DFT results

r2SCAN+rVV10 predicts that TlRbSiSe₃ (C2/m, #12) has a mean Bader atomic volume of rubidium of 28.7 Å3, a mean Bader atomic volume of thallium of 32.5 Å3, a mean Bader atomic volume of silicon of 8.5 Å3 and a mean Bader atomic volume of selenium of 38.2 Å3.
DFT (r2SCAN) gives GaNa₂KO₃ (Pnma, #62) a mean Bader atomic volume of potassium of 19.3 Å3, a mean Bader atomic volume of sodium of 8.7 Å3, a mean Bader atomic volume of gallium of 9.1 Å3 and a mean Bader atomic volume of oxygen of 18.4 Å3.
DFT (r2SCAN) predicts that BaThP₂O₈ (C2/c, #15) has a mean Bader atomic volume of barium of 24.4 Å3, a mean Bader atomic volume of thorium of 16.8 Å3, a mean Bader atomic volume of phosphorus of 2.7 Å3 and a mean Bader atomic volume of oxygen of 14.5 Å3.
r2SCAN+rVV10 predicts that C14H7NaO8 (P-1) has a mean Bader atomic volume of sodium of 8.8 Å3, a mean Bader atomic volume of hydrogen of 3.8 Å3, a mean Bader atomic volume of carbon of 8.5 Å3 and a mean Bader atomic volume of oxygen of 16.3 Å3.
DFT (r2SCAN) predicts that Zn₂MgLa₂ (Cmmm, #65) has a mean Bader atomic volume of lanthanum of 27.8 Å3, a mean Bader atomic volume of magnesium of 25.2 Å3 and a mean Bader atomic volume of zinc of 25.9 Å3.
r2SCAN+rVV10 predicts that C6H8Cl8N4Pt (Pnnm) has a mean Bader atomic volume of platinum of 14.2 Å3, a mean Bader atomic volume of carbon of 9.4 Å3, a mean Bader atomic volume of nitrogen of 13.1 Å3, a mean Bader atomic volume of hydrogen of 4.3 Å3 and a mean Bader atomic volume of chlorine of 29.0 Å3.
DFT (r2SCAN) gives InCuPt₆ (P4/mmm, #123) a mean Bader atomic volume of platinum of 16.7 Å3, a mean Bader atomic volume of copper of 10.0 Å3 and a mean Bader atomic volume of indium of 12.5 Å3.
DFT (r2SCAN) gives Pt₂HfMg (P4/mmm, #123) a mean Bader atomic volume of magnesium of 5.6 Å3, a mean Bader atomic volume of hafnium of 12.1 Å3 and a mean Bader atomic volume of platinum of 25.8 Å3.